{"compound": "NaGeP", "space_group": "P63mc", "method": "AM05", "E_f [eV per atom]": -0.3}
{"compound": "Ag2PbBr4 (silver lead bromide)", "space_group": "C2/m", "method": "HSE06", "E_f [eV per atom]": -0.8}
{"compound": "VMo2SiC4", "space_group": "P3m1", "method": "PBEsol", "atomic volume [A^3/atom]": 12}
{"compound": "Cu2InGaO4 (copper indium gallium oxide)", "space_group": "P-6m2", "method": "PET-MAD-S 1.6 (machine-learned potential)", "atomic volume [A^3/atom]": 12}
{"compound": "HfZnGa2", "space_group": "C2/m", "method": "r²SCAN+D3(BJ)-ATM", "atomic volume [A^3/atom]": 16}
{"compound": "Cu2HgSiSe4", "space_group": "I-42m", "system": "under biaxial strain of -4.5% in the (001) plane, other dimensions fixed", "method": "HISS+SOC", "calculated minimum direct band gap [eV]": 1.876, "energy relative to the unstrained structure [meV per atom]": 48.45, "mean in-plane normal stress in the tension-positive convention [GPa]": -8.551}
{"compound": "CsK3S2", "space_group": "P-4m2", "method": "PBEsol", "lowest Γ-point phonon frequency excluding acoustic modes (imaginary reported as negative) [cm-1]": 55.30, "average high-frequency dielectric constant": 3.320, "average lattice thermal conductivity at 300 K [W/(m·K)]": 0.912, "in-plane (⊥ c) lattice thermal conductivity at 300 K [W/(m·K)]": 0.987, "κph ∥ c at 300 K [W/(m·K)]": 0.763, "lattice thermal conductivity (κxx + κyy + κzz)/3 at 300 K with one isotope per element [W/(m·K)]": 0.913}
{"compound": "GaAl3P3Sb", "space_group": "Amm2", "system": "on the lattice of GaAl3P3As", "method": "N12-SX", "calculated minimum direct band gap [eV]": 1.055}
{"compound": "SrMgZnGa2 intermetallic", "space_group": "I-4m2", "system": "(110)-plane biaxial strain: +0.75%", "method": "r²SCAN+SOC", "calculated band gap [eV]": 0.0}
{"compound": "In2NAs", "space_group": "R3m", "system": "constrained to the In2NP lattice", "method": "PBEsol", "remark": "doubtful", "300 K lattice-scattering resistivity in the basal plane [μΩ-cm]": 78.99, "ρph(300 K) along c [μΩ-cm]": 160.8, "electron-phonon coupling parameter": 0.373, "electronic mean free path at T = 300 K [nm]": 6.460}
{"compound": "Ta2Mo3VC3 (tantalum molybdenum vanadium carbide)", "space_group": "P3m1", "method": "r²SCAN+D3(BJ)", "calculated band gap [eV]": 0.0}
{"compound": "Fe3PbSb2 (iron lead antimonide)", "space_group": "P-6m2", "method": "MACE-MPA-0 (machine-learned potential)", "remark": "without LO-TO splitting", "highest optical phonon frequency at Γ [cm-1]": 179}
{"compound": "La4Pt4MgCd", "space_group": "C2/m", "method": "r²SCAN+SOC", "E_f [eV per atom]": -1.0}
{"compound": "ZrMn2O6 (zirconium manganese oxide)", "space_group": "P-31m", "system": "constrained to the TiMn2O6 lattice", "method": "PBEsol+U", "maximum atom-resolved spin moment [μ_B]": 2.937}
{"compound": "Cd4Zn3S6Se", "space_group": "R3m", "method": "Stillinger-Weber (force field)", "lowest Γ-point phonon frequency excluding acoustic modes (imaginary reported as negative) [cm-1]": 35.13}
{"compound": "PtPbF6 (platinum lead fluoride)", "space_group": "R-3", "method": "optB88-vdW", "atomic volume [A^3/atom]": 16}